First-principles data

Calculations on the second transition state in the aqueous cleavage of the Si-Ge bond of Si(OSiH3)3-GeH3 (a cluster model of SiGe under its native oxide) by OH⁻ (3 further explicit waters, etchant at 1 mol/L, associative path; at this point: Si-Ge breaks) with ωB97M-V/SMD//B3LYP-D4 yield a WBI(Si–Ge_leaving) of 0.40, an IAO net charge q(Si) of the central atom of 1.77 e and a partial charge on the leaving germanium from intrinsic atomic orbital analysis of -0.24 e.
With ωB97M-V/SMD//B3LYP-D4, we obtain for the first transition state in the aqueous oxidation of the Si-Ge bond of Si(OSiH3)2(GeH3)-GeH3 (a cluster model of SiGe under its native oxide) by peracetic acid (3 further explicit waters, etchant at 1 mol/L, multistep oxidation; at this point: Si-O forms and H transfer) a WBI(Si–Ge_leaving) of 0.91, an IAO net charge q(Si) of the central atom of 1.09 e, a partial charge on the leaving germanium from intrinsic atomic orbital analysis of 0.18 e and a Wiberg bond index of the forming Si–O bond of 0.24.
With ωB97M-V/SMD//B3LYP-D4, we obtain for the first intermediate in the aqueous cleavage of the Si-Ge bond of SiH(GeH3)(OH)-GeH3 (a cluster model of SiGe) by HF2⁻ (3 further explicit waters, etchant at 1 mol/L, associative path; at this point: adduct) a WBI(Si–Ge_leaving) of 0.93, an IAO net charge q(Si) of the central atom of 0.86 e, a partial charge on the leaving germanium from intrinsic atomic orbital analysis of 0.16 e and a Si-F WBO (newly formed bond) of 0.41.
With ωB97M-V/SMD//B3LYP-D4, we obtain for the first transition state in the aqueous cleavage of the Si-Ge bond of SiH2(GeH3)-GeH3 (a cluster model of SiGe) by HF2⁻ with NH4⁺ (3 further explicit waters, etchant at 1 mol/L, its parts already together, associative path; at this point: Si-F forms and 2 H transfers) a WBI(Si–Ge_leaving) of 0.98, an IAO net charge q(Si) of the central atom of 0.48 e, a partial charge on the leaving germanium from intrinsic atomic orbital analysis of 0.20 e and a Wiberg bond index of the forming Si–F bond of 0.18.
With ωB97M-V/SMD//B3LYP-D4, we obtain for the third transition state in the aqueous cleavage of the Si-Ge bond of Si(GeH3)2(OH)-GeH3 (a cluster model of SiGe) by water (3 further explicit waters, in pure water, associative path; at this point: Si-Ge breaks and H transfer) a WBI(Si–Ge_leaving) of 0.65, an IAO net charge q(Si) of the central atom of 0.90 e and a partial charge on the leaving germanium from intrinsic atomic orbital analysis of -0.08 e.
Calculations on the first intermediate in the aqueous cleavage of the Si-Ge bond of Si(GeH3)(OH)2-GeH3 (a cluster model of SiGe) by two HF (3 further explicit waters, etchant at 1 mol/L, its parts already together, associative path; at this point: adduct) with ωB97M-V/SMD//B3LYP-D4 yield a WBI(Si–Ge_leaving) of 0.90, an IAO net charge q(Si) of the central atom of 1.20 e, a partial charge on the leaving germanium from intrinsic atomic orbital analysis of 0.14 e and a Si-F WBO (newly formed bond) of 0.45.
Calculations on the third transition state in the aqueous oxidation of the Si-Ge bond of SiH(GeH3)(OH)-GeH3 (a cluster model of SiGe) by peracetic acid (3 further explicit waters, etchant at 1 mol/L, multistep oxidation; at this point: Si-O forms, Ge-O forms, Si-Ge breaks and O-O breaks) with ωB97M-V/SMD//B3LYP-D4 yield a WBI(Si–Ge_leaving) of 0.70, an IAO net charge q(Si) of the central atom of 0.84 e, a partial charge on the leaving germanium from intrinsic atomic orbital analysis of 0.23 e and a Wiberg bond index of the forming Si–O bond of 0.06.
With ωB97M-V/SMD//B3LYP-D4, we obtain for the first intermediate in the aqueous cleavage of the Si-Ge bond of SiH2(GeH3)-GeH3 (a cluster model of SiGe) by water (helped by ethylenediamine) (3 further explicit waters, etchant at 1 mol/L, associative path; at this point: adduct) a WBI(Si–Ge_leaving) of 0.49, an IAO net charge q(Si) of the central atom of 0.70 e, a partial charge on the leaving germanium from intrinsic atomic orbital analysis of -0.18 e and a Si-O WBO (newly formed bond) of 0.50.
With ωB97M-V/SMD//B3LYP-D4, we obtain for the first TS in the Si-Ge bond-breaking reaction of OH⁻(aq) with the SiGe model cluster SiH₂(OH)-GeH₃ (3 further explicit waters, etchant at 1 mol/L, associative path; at this point: Si-O forms) a WBI(Si–Ge_leaving) of 0.94, an IAO net charge q(Si) of the central atom of 0.92 e, a partial charge on the leaving germanium from intrinsic atomic orbital analysis of 0.17 e and a Wiberg bond index of the forming Si–O bond of 0.10.
Calculations on the first transition state in the aqueous oxidation of the Si-Ge bond of Si(GeH3)(OH)2-GeH3 (a cluster model of SiGe) by peracetic acid (3 further explicit waters, etchant at 1 mol/L, multistep oxidation; at this point: Si-O forms and 2 H transfers) with ωB97M-V/SMD//B3LYP-D4 yield a WBI(Si–Ge_leaving) of 0.88, an IAO net charge q(Si) of the central atom of 1.15 e, a partial charge on the leaving germanium from intrinsic atomic orbital analysis of 0.13 e and a Wiberg bond index of the forming Si–O bond of 0.26.
Calculations on the first intermediate in the aqueous cleavage of the Si-Ge bond of SiH2(GeH3)-GeH3 (a cluster model of SiGe) by water (3 further explicit waters, in pure water, associative path; at this point: adduct) with ωB97M-V/SMD//B3LYP-D4 yield a WBI(Si–Ge_leaving) of 0.95, an IAO net charge q(Si) of the central atom of 0.62 e, a partial charge on the leaving germanium from intrinsic atomic orbital analysis of 0.16 e and a Si-O WBO (newly formed bond) of 0.42.
Calculations on the intermediate in the aqueous oxidation of the Si-Ge bond of SiH2F-GeH3 (a cluster model of SiGe) by peracetic acid (3 further explicit waters, etchant at 1 mol/L, multistep oxidation; at this point: adduct) with ωB97M-V/SMD//B3LYP-D4 yield a WBI(Si–Ge_leaving) of 0.94, an IAO net charge q(Si) of the central atom of 0.96 e, a partial charge on the leaving germanium from intrinsic atomic orbital analysis of 0.15 e and a Si-O WBO (newly formed bond) of 0.37.
With ωB97M-V/SMD//B3LYP-D4, we obtain for the first transition state in the aqueous cleavage of the Si-Ge bond of SiH3-GeH3 (a cluster model of SiGe) by F⁻ (3 further explicit waters, etchant at 1 mol/L, associative path; at this point: Si-F forms) a WBI(Si–Ge_leaving) of 0.89, an IAO net charge q(Si) of the central atom of 0.58 e, a partial charge on the leaving germanium from intrinsic atomic orbital analysis of 0.10 e and a Wiberg bond index of the forming Si–F bond of 0.17.
With ωB97M-V/SMD//B3LYP-D4, we obtain for the SiH₂(OH)-Ge(GeH₃)₃ cluster model of SiGe at the second transition state of Si–Ge cleavage by F⁻(aq) (3 further explicit waters, etchant at 1 mol/L, associative path; at this point: Si-Ge breaks) a WBI(Si–Ge_leaving) of 0.50, an IAO net charge q(Si) of the central atom of 1.25 e and a partial charge on the leaving germanium from intrinsic atomic orbital analysis of -0.28 e.
With ωB97M-V/SMD//B3LYP-D4, we obtain for the second transition state in the aqueous cleavage of the Si-Ge bond of SiH(GeH3)2-GeH3 (a cluster model of SiGe) by water (3 further explicit waters, in pure water, associative path; at this point: Si-Ge breaks) a WBI(Si–Ge_leaving) of 0.24, an IAO net charge q(Si) of the central atom of 0.66 e and a partial charge on the leaving germanium from intrinsic atomic orbital analysis of -0.33 e.
Calculations on the first TS in the Si-Ge bond-breaking reaction of OH⁻(aq) with the SiGe model cluster Si(GeH₃)(OH)₂-GeH₃ (3 further explicit waters, etchant at 1 mol/L, associative path; at this point: Si-O forms) with ωB97M-V/SMD//B3LYP-D4 yield a WBI(Si–Ge_leaving) of 0.88, an IAO net charge q(Si) of the central atom of 1.19 e, a partial charge on the leaving germanium from intrinsic atomic orbital analysis of 0.14 e and a Wiberg bond index of the forming Si–O bond of 0.16.
With ωB97M-V/SMD//B3LYP-D4, we obtain for the intermediate in the aqueous oxidation of the Si-Ge bond of Si(GeH3)(OH)2-GeH3 (a cluster model of SiGe) by H2O2 with HF (3 further explicit waters, etchant at 1 mol/L, its parts already together, multistep oxidation; at this point: adduct) a WBI(Si–Ge_leaving) of 0.91, an IAO net charge q(Si) of the central atom of 1.11 e and a partial charge on the leaving germanium from intrinsic atomic orbital analysis of 0.16 e.
With ωB97M-V/SMD//B3LYP-D4, we obtain for the second intermediate in the aqueous oxidation of the Si-Ge bond of SiH(GeH3)(OH)-GeH3 (a cluster model of SiGe) by H2O2 (3 further explicit waters, etchant at 1 mol/L, multistep oxidation; at this point: adduct) a WBI(Si–Ge_leaving) of 0.95, an IAO net charge q(Si) of the central atom of 0.71 e and a partial charge on the leaving germanium from intrinsic atomic orbital analysis of 0.22 e.
With ωB97M-V/SMD//B3LYP-D4, we obtain for the first intermediate in the aqueous cleavage of the Si-Ge bond of Si(OH)3-GeH3 (a cluster model of SiGe) by F⁻ (3 further explicit waters, etchant at 1 mol/L, associative path; at this point: adduct) a WBI(Si–Ge_leaving) of 0.83, an IAO net charge q(Si) of the central atom of 1.61 e, a partial charge on the leaving germanium from intrinsic atomic orbital analysis of 0.07 e and a Si-F WBO (newly formed bond) of 0.44.
With ωB97M-V/SMD//B3LYP-D4, we obtain for the third transition state in the aqueous cleavage of the Si-Ge bond of SiH(GeH3)(SiH3)-GeH3 (a cluster model of SiGe) by HF2⁻ (3 further explicit waters, etchant at 1 mol/L, associative path; at this point: 2 H transfers) a WBI(Si–Ge_leaving) of 0.03, an IAO net charge q(Si) of the central atom of 0.74 e and a partial charge on the leaving germanium from intrinsic atomic orbital analysis of -0.14 e.
With ωB97M-V/SMD//B3LYP-D4, we obtain for the third saddle point along the reaction path for Si–Ge bond rupture by HF in water-solvated Si(GeH₃)₃-GeH₃ (cluster model for SiGe) (3 further explicit waters, etchant at 1 mol/L, associative path; at this point: 2 H transfers) a WBI(Si–Ge_leaving) of 0.05, an IAO net charge q(Si) of the central atom of 0.62 e and a partial charge on the leaving germanium from intrinsic atomic orbital analysis of -0.29 e.
With ωB97M-V/SMD//B3LYP-D4, we obtain for the first transition state in the aqueous cleavage of the Si-Ge bond of SiH(GeH3)(OH)-GeH3 (a cluster model of SiGe) by OH⁻ (3 further explicit waters, etchant at 1 mol/L, associative path; at this point: Si-O forms and H transfer) a WBI(Si–Ge_leaving) of 0.94, an IAO net charge q(Si) of the central atom of 0.79 e, a partial charge on the leaving germanium from intrinsic atomic orbital analysis of 0.18 e and a Wiberg bond index of the forming Si–O bond of 0.12.
With ωB97M-V/SMD//B3LYP-D4, we obtain for the second transition state in the aqueous cleavage of the Si-Ge bond of Si(GeH3)(OH)2-GeH3 (a cluster model of SiGe) by OH⁻ with N(CH3)4⁺ (3 further explicit waters, etchant at 1 mol/L, its parts already together, associative path; at this point: Si-Ge breaks) a WBI(Si–Ge_leaving) of 0.34, an IAO net charge q(Si) of the central atom of 1.44 e and a partial charge on the leaving germanium from intrinsic atomic orbital analysis of -0.28 e.
Calculations on the third transition state in the aqueous oxidation of the Si-Ge bond of Si(SiH3)2(OH)-GeH3 (a cluster model of SiGe) by H2O2 (3 further explicit waters, etchant at 1 mol/L, multistep oxidation; at this point: Ge-O forms, Si-Ge breaks, O-O breaks and 2 H transfers) with ωB97M-V/SMD//B3LYP-D4 yield a WBI(Si–Ge_leaving) of 0.67, an IAO net charge q(Si) of the central atom of 0.72 e and a partial charge on the leaving germanium from intrinsic atomic orbital analysis of 0.10 e.
Calculations on the second transition state in the aqueous cleavage of the Si-Ge bond of SiH2F-GeH3 (a cluster model of SiGe) by HF2⁻ (3 further explicit waters, etchant at 1 mol/L, associative path; at this point: Si-Ge breaks) with ωB97M-V/SMD//B3LYP-D4 yield a WBI(Si–Ge_leaving) of 0.33, an IAO net charge q(Si) of the central atom of 1.38 e and a partial charge on the leaving germanium from intrinsic atomic orbital analysis of -0.28 e.
With ωB97M-V/SMD//B3LYP-D4, we obtain for the SiGe model cluster SiH₂(GeH₃)-GeH₃ at the first transition state of its silicon–germanium bond cleavage by HF in aqueous medium (3 further explicit waters, etchant at 1 mol/L, associative path; at this point: Si-F forms and 2 H transfers) a WBI(Si–Ge_leaving) of 0.79, an IAO net charge q(Si) of the central atom of 0.57 e, a partial charge on the leaving germanium from intrinsic atomic orbital analysis of 0.03 e and a Wiberg bond index of the forming Si–F bond of 0.27.
With ωB97M-V/SMD//B3LYP-D4, we obtain for the second transition structure along the aqueous reaction pathway for water-induced Si–Ge scission in SiGe modeled as a SiHF₂-GeH₃ cluster (3 further explicit waters, in pure water, associative path; at this point: Si-Ge breaks and 2 H transfers) a WBI(Si–Ge_leaving) of 0.19, an IAO net charge q(Si) of the central atom of 1.74 e and a partial charge on the leaving germanium from intrinsic atomic orbital analysis of -0.38 e.
With ωB97M-V/SMD//B3LYP-D4, we obtain for the second transition state in the aqueous cleavage of the Si-Ge bond of SiF3-GeH3 (a cluster model of SiGe) by F⁻ (3 further explicit waters, etchant at 1 mol/L, associative path; at this point: Si-O forms) a WBI(Si–Ge_leaving) of 0.86, an IAO net charge q(Si) of the central atom of 1.72 e, a partial charge on the leaving germanium from intrinsic atomic orbital analysis of 0.10 e and a Wiberg bond index of the forming Si–O bond of 0.10.
With ωB97M-V/SMD//B3LYP-D4, we obtain for the first transition state in the aqueous oxidation of the Si-Ge bond of SiH3-GeH3 (a cluster model of SiGe) by HO2⁻ (3 further explicit waters, etchant at 1 mol/L, multistep oxidation; at this point: Si-O forms) a WBI(Si–Ge_leaving) of 0.99, an IAO net charge q(Si) of the central atom of 0.48 e, a partial charge on the leaving germanium from intrinsic atomic orbital analysis of 0.21 e and a Wiberg bond index of the forming Si–O bond of 0.13.
With ωB97M-V/SMD//B3LYP-D4, we obtain for the 1st intermediate of Si-Ge cleavage by aq. NH₂O⁻ (Si(GeH₃)(OH)₂-GeH₃, cluster model for SiGe) (3 further explicit waters, etchant at 1 mol/L, associative path; at this point: adduct) a WBI(Si–Ge_leaving) of 0.66, an IAO net charge q(Si) of the central atom of 1.30 e and a partial charge on the leaving germanium from intrinsic atomic orbital analysis of -0.07 e.
Calculations on the first transition state in the aqueous cleavage of the Si-Ge bond of Si(OSiH3)2(GeH3)-GeH3 (a cluster model of SiGe under its native oxide) by F⁻ (3 further explicit waters, etchant at 1 mol/L, associative path; at this point: Si-F forms) with ωB97M-V/SMD//B3LYP-D4 yield a WBI(Si–Ge_leaving) of 0.91, an IAO net charge q(Si) of the central atom of 1.15 e, a partial charge on the leaving germanium from intrinsic atomic orbital analysis of 0.18 e and a Wiberg bond index of the forming Si–F bond of 0.20.
Calculations on the first intermediate in the aqueous cleavage of the Si-Ge bond of Si(OSiH3)3-GeH3 (a cluster model of SiGe under its native oxide) by F⁻ (3 further explicit waters, etchant at 1 mol/L, associative path; at this point: adduct) with ωB97M-V/SMD//B3LYP-D4 yield a WBI(Si–Ge_leaving) of 0.85, an IAO net charge q(Si) of the central atom of 1.57 e, a partial charge on the leaving germanium from intrinsic atomic orbital analysis of 0.12 e and a Si-F WBO (newly formed bond) of 0.45.